First-principles data

At the HSE06 hybrid DFT level, Tm substituting for Zn in MgZn2Te3 [No. 9] (Wyck. 4a, frac. coords. 0.0 0.25 0.5) (remark: 4f levels left out) shows a transition level above valence band (+1/-1) of 2.11 eV and a transition level below conduction band (+1/-1) of 0.48 eV.